DFT results

Within transition-state theory on RPBE with PBEsol's prefactor, an isolated Hf adatom on Pd(100) (remark: the same calculation in r2SCAN+rVV10 missed its lab check on barriers; the program warned about an electronic state; the slab's magnetism may be an artefact; the prefactor is assumed, and may be tenfold off) is found to have an exchange rate per path with a surface atom at 25 °C of 1.2e+06 s⁻¹, an exchange rate per path with a surface atom at 100 °C of 2.3e+07 s⁻¹, an exchange rate per path with a surface atom at 250 °C of 6.2e+08 s⁻¹ and an exchange rate per path with a surface atom at 400 °C of 3.9e+09 s⁻¹.
MoO2F2(ads) on CO-precovered Mo(110) with a CO areal density of 10.7 × 10^14 cm⁻² (1.12 nm² cell) was studied in rev-vdW-DF2 (remark: this method missed its lab check on clean surfaces), where its surface binding energy of the adsorbate, E_b (negative if bound) equals -2.43 eV.
Within r2SCAN-D4/SMD//B3LYP-D4 with no outer waters, the complexation reaction [CeF2(H2O)7]²⁺ + F⁻ → [CeF3(H2O)5]⁺ + 2 H2O in water (remark: the same calculation in ωB97M-V/SMD missed its lab check; the method's mean absolute error on like measurements is 10.1 log units) is found to have a log10 of the stability constant at 25 °C of 26.0.
Within PBEsol + non-self-consistent spin-orbit coupling on rescaled r2SCAN geometries, a substrate-free layer, 0.78 nm thick, parallel to the (10-11) plane of TaSi2 in #180 (20 atomic layers, both faces Si-terminated and cut 0.67 Å above the next Si layer, 300 K, current along [11-2-3]) (remark: not checked against measurements) is found to have a ballistic conductance per unit width of 1.90 G₀/nm, a ballistic conductance per unit cross-sectional area of 0.190 ×10¹⁵ S/m², a ratio of ballistic conductance per cross-sectional area to that of the bulk of 0.503 and a σ/σ_bulk in the constant relaxation time approximation with τ = τ_bulk of 0.157.
A surface Si atom (bonded to 3 Si, and to Si of the adsorbate; 0.4 Å below the adsorbate-free surface's top heavy atom) beside intact adsorbed SiH2(NEt2)2 on clean Si(100)-p(2×2) with buckled dimers (coverage 0.42 per nm²) was studied in r2SCAN on r2SCAN+rVV10 geometries (remark: partly dissociated, with a bond stretched by over 18%; at best metastable, as a reacted form is lower), where its Bader charge on Si in the ground state equals -0.11 e and its q_Bader(Si) with the core hole (hole charge included) equals -1.46 e.
B on Si's site next to P on Si's site in alpha-quartz SiO2 in P3221 (net spin 1 μB at charge +1 and 0 μB at charge 0, in a metastable form at charge 0) was studied in DD-r2SCAN, where its generalised configuration coordinate offset ΔQ between the +1 and 0 charge states equals 4.05 amu^½ Å and its largest atomic displacement between the +1 and 0 charge states equals 0.59 Å.
An O atom (neighbours In at 2.07 Å (which has 6 O), In at 2.09 Å (5 O), In at 2.11 Å (6 O)) in a-InZnO (In:Zn = 2:1) (defect-free, quenched sample 2, 1 eV broadening, energy scale calibrated to ZnO's measured peak) was studied in r2SCAN with half a core hole (remark: not checked against measurements; a learned potential made the glass), where its oxygen K-edge photoabsorption cross section at peak 1 of 3 equals 0.88 Mb, its σ_abs at O K-edge peak 2 of 3 equals 0.80 Mb and its maximum cross-section of the 3rd of 3 peaks in the O K-edge absorption spectrum equals 0.94 Mb.
Within DD-PBE0 on HSE06 geometries, Co on the Al site in wurtzite AlN in #186 (charge -1, spin 3/2, about C3v symmetry, nucleus: N with 3 Al at 1.84 to 1.86 Å and 1 Co at 2.02 Å, 2.02 Å from the atom with the most spin, mean of 3 alike) is found to have an isotropic hyperfine parameter A_iso of ¹⁴N of 3.36 MHz, a dipolar hyperfine coupling T of ¹⁴N (A∥ = A_iso + 2T) of 0.75 MHz, a ¹⁴N nuclear quadrupole coupling constant of 0.22 MHz and a Voronoi spin population of the atom of 0.061 electrons.